First-principles data

Calculations on the coincidence interface of RhAl(110) with O-terminated α-quartz SiO2(0001) (commensurate 10:6 interface supercell, rotated 0°, SiO2 strained 0.9%/-1.1%) with r²SCAN+rVV10 (remark: not checked against measurements; an idealized interface; a lower structure may exist; the partner has distorted; the bare oxygen-rich face may have a lower form) yield a work of cleavage in RhAl, interfacial layer retained at the interface of 4.46 J/m2.